First-principles data

ScAlO3 perovskite, lutetium on the scandium site (Lu_Sc), 25% Lu-doped / WC / calculated largest E_g near the Fermi energy: 4.556 eV / calculated HOMO-LUMO gap: 4.556 eV